DFT results

When a (001)-oriented surface of Fe2Al3 in I4/mmm (7.1 Å film) is calculated with MACE-MPA-0 (machine-learned potential), the E_surf is 1.1 J/m2.
When neutral Te_i in CsLuTe2 in R-3m (28-atom cell, from the pure elements) is calculated with optB88-vdW (remark: doubtful: it includes the strain energy of another functional's geometry), the formation energy is 1.9 eV.
When a neutral V vacancy in a sheet of VSe2H (48-atom cell, from the pure elements) is calculated with PBEsol (remark: doubtful), the formation energy is 6.5 eV.
When a (001)-oriented surface of Ta3WMo in C2/m (11.1 Å film) is calculated with EAM (force field), the E_surf is 2.8 J/m2.
When the (110) surface of TiRuPtAl in P4mm (6.6 Å film) is calculated with PET-OMat-S (machine-learned potential), the E_surf is 1.6 J/m2.
When a (100)-oriented surface of Ir3Zn in Imm2 (5.4 Å film) is calculated with r2SCAN, the E_vac − E_F is 4.9 eV.
We ran AM05 on K2PbZrTe4 in P2/m and found that its theoretical widest gap in the density of states around E_F is 0.281 eV and its theoretical electronic gap between occupied and empty levels is 0.281 eV.
We ran r2SCAN on neutral I_Br (site 1 of 2) in PtBr2I2 in P-1 (30-atom cell, from the pure elements) (remark: doubtful: it includes the strain energy of another functional's geometry) and found that its formation energy is 0.3 eV.
We ran RS-DDH on neutral H_i in MnWO4 in Cmcm (36-atom cell) (remark: not the ground state) and found that its theoretical widest gap in the density of states around E_F is 3.022 eV, its theoretical electronic gap between occupied and empty levels is 3.022 eV, its net spin magnetic moment per cell is 29 μ_B and its maximum site-projected spin moment is 4.414 μ_B.
We ran GLLB-SC on TaNbO5 in Cm and found that its average electron effective mass is 0.95 m_0.
When MgVO3 in Cmcm is calculated with PBEsol+DMFT, the maximum PM-phase persistent d-shell moment is 1.013 μ_B and the highest instantaneous on-site magnetic moment of the d electrons is 1.586 μ_B.
When RuPd3Ge4 in Pm is calculated with LDA, the N(E) within ~0.4 eV of E_F is 0.349 states/eV per atom.
We ran HSE06 on CaHf3N4 in P6_3/mmc and found that its N(E) within ~0.4 eV of E_F is 0.205 states/eV per atom.
We ran PBEsol on P substituting for O in Zr4C3O in Cmmm (1 in 4) and found that its N(E) within ~0.4 eV of E_F is 0.254 states/eV per atom.
We ran r2SCAN on an atomically thin sheet of InGa2Te3 and found that its ionization potential (IP) is 5.3 eV.
When a (100)-oriented surface of Na4GaI5 in C2/m (6.6 Å film) is calculated with PBEsol, the E_vac − E_CBM is 2.5 eV.